Calculated properties

TM gives neutral O in an interstitial position in Hf2TiInN (P4/mmm) (30-atom cell, chemical potentials of the pure elements) (remark: doubtful: it includes the strain energy of another functional's geometry) an E_f of -3.54 eV.